Q: What does r2SCAN give for SrHfSi₂O₇ (P2₁/c)?
A: The E<sub>form</sub> is -3.37 eV per atom.

Task: estimate the r2SCAN+rVV10 result for Rb<sub>2</sub>HgIn<sub>2</sub>I<sub>6</sub> (#2).
Answer: E<sub>form</sub> -0.97 eV per atom

Task: estimate the r2SCAN result for Ti<sub>3</sub>Co<sub>2</sub>Rh (#123).
Answer: E<sub>form</sub> -0.54 eV per atom

Task: estimate the r2SCAN+rVV10 result for C<sub>8</sub>H<sub>5</sub>NO<sub>3</sub> (#14).
Answer: E<sub>form</sub> -0.13 eV per atom

Q: What does r2SCAN give for YSc<sub>5</sub>In<sub>2</sub> (#55)?
A: The E<sub>form</sub> is -0.35 eV per atom.

Task: estimate the r2SCAN result for Mn<sub>2</sub>Ti<sub>3</sub>S<sub>8</sub> (#12).
Answer: E<sub>form</sub> -1.34 eV per atom

Q: What does r2SCAN give for Fe12GaSi3 (R-3m)?
A: The E<sub>form</sub> is -0.16 eV per atom.

Task: estimate the r2SCAN+rVV10 result for Nd<sub>7</sub>MnBr<sub>12</sub> (#148).
Answer: E<sub>form</sub> -1.75 eV per atom

Task: estimate the r2SCAN result for RbCdGaF<sub>6</sub> (#74).
Answer: E<sub>form</sub> -2.83 eV per atom

Task: estimate the r2SCAN+U+rVV10 result for Rb<sub>3</sub>TlMn<sub>2</sub>Br<sub>8</sub> (#164).
Answer: E<sub>form</sub> -1.46 eV per atom

Q: What does r2SCAN+U+rVV10 give for Ni(NH<sub>3</sub>)<sub>2</sub>C<sub>2</sub>O<sub>4</sub> (#15)?
A: The E<sub>form</sub> is -0.84 eV per atom.

Q: What does r2SCAN give for SrCdGa<sub>3</sub> (#119)?
A: The E<sub>form</sub> is -0.43 eV per atom.

Task: estimate the r2SCAN+rVV10 result for KCaHgCl<sub>5</sub> (#15).
Answer: E<sub>form</sub> -1.91 eV per atom

Q: What does r2SCAN+rVV10 give for Cs<sub>2</sub>RbAu<sub>3</sub>Sb<sub>2</sub> (#166)?
A: The E<sub>form</sub> is -0.52 eV per atom.

Task: estimate the r2SCAN result for Zn2GeSiAs4 (I-4).
Answer: E<sub>form</sub> -0.25 eV per atom

Q: What does r2SCAN give for TbTaO4 (P2/c)?
A: The E<sub>form</sub> is -3.58 eV per atom.

Task: estimate the r2SCAN result for La<sub>2</sub>NiRh<sub>4</sub>P<sub>3</sub> (#115).
Answer: E<sub>form</sub> -1.06 eV per atom

Q: What does r2SCAN give for Cs<sub>2</sub>RbAl<sub>3</sub>F<sub>12</sub> (#166)?
A: The E<sub>form</sub> is -3.65 eV per atom.

Task: estimate the r2SCAN+rVV10 result for Cs<sub>3</sub>Ag<sub>2</sub>PuBr<sub>9</sub> (#164).
Answer: E<sub>form</sub> -1.52 eV per atom

Q: What does r2SCAN give for BaCu<sub>4</sub>P<sub>2</sub> (#65)?
A: The E<sub>form</sub> is -0.49 eV per atom.

Task: estimate the r2SCAN+rVV10 result for HoPo (#225).
Answer: E<sub>form</sub> -1.08 eV per atom

Task: estimate the r2SCAN result for TaCo<sub>2</sub>B<sub>2</sub> (#36).
Answer: E<sub>form</sub> -0.46 eV per atom

Task: estimate the r2SCAN result for Na<sub>2</sub>ScReO<sub>6</sub> (#148).
Answer: E<sub>form</sub> -2.40 eV per atom

Task: estimate the r2SCAN result for Er<sub>2</sub>SiO<sub>4</sub>Se (#57).
Answer: E<sub>form</sub> -3.32 eV per atom

Task: estimate the r2SCAN result for Fe<sub>2</sub>IrCu (#65).
Answer: E<sub>form</sub> -0.04 eV per atom

Task: estimate the r2SCAN result for Zr2NiIn5 (P42/mnm).
Answer: E<sub>form</sub> -0.40 eV per atom

Task: estimate the r2SCAN result for Y<sub>2</sub>InSi<sub>2</sub> (#127).
Answer: E<sub>form</sub> -0.75 eV per atom

Task: estimate the r2SCAN result for Cu2InF8 (I422).
Answer: E<sub>form</sub> -2.03 eV per atom

Task: estimate the r2SCAN+U result for Ag4CuF6 (P4/mnc).
Answer: E<sub>form</sub> -1.32 eV per atom

Q: What does r2SCAN give for Sr<sub>2</sub>MnIr<sub>4</sub>Ge<sub>3</sub> (#115)?
A: The E<sub>form</sub> is -0.64 eV per atom.

Task: estimate the r2SCAN result for RbGaSi3O8 (P-1).
Answer: E<sub>form</sub> -2.80 eV per atom

Task: estimate the r2SCAN+rVV10 result for Cs<sub>4</sub>ZnP<sub>2</sub> (#166).
Answer: E<sub>form</sub> -0.53 eV per atom